Calculated properties

H$_{2}$* dissociation to 2 H* on CO/Rh(111) at a coverage of 9.9 CO/nm², surface cell area 1.01 nm² by rev-vdW-DF2 → H-H distance in the transition state (breaking bond) 1.14 Å, magnitude of the transition state's imaginary frequency (rigid slab) 741 cm-1, net Bader charge on the adsorbate in the transition state 0.04 e, zero-point correction to the forward barrier -0.08 eV
the reaction H2* + O* → OH* + H* on Ru(0001) by rev-vdW-DF2 → H-H distance in the transition state (breaking bond) 1.00 Å, H-O distance in the transition state (forming bond) 1.37 Å, magnitude of the transition state's imaginary frequency (rigid slab) 1190 cm-1, net Bader charge on the adsorbate in the transition state -0.78 e, zero-point correction to the forward barrier -0.04 eV
Langmuir–Hinshelwood step H$_{2}$* + Cl* → HCl* + H* on Si-terminated tetragonal MoSi$_{2}$(112) by rev-vdW-DF2 → H-H distance in the transition state (breaking bond) 1.01 Å, H-Cl distance in the transition state (forming bond) 1.59 Å, magnitude of the transition state's imaginary frequency (rigid slab) 601 cm-1, net Bader charge on the adsorbate in the transition state -0.62 e, zero-point correction to the forward barrier 0.00 eV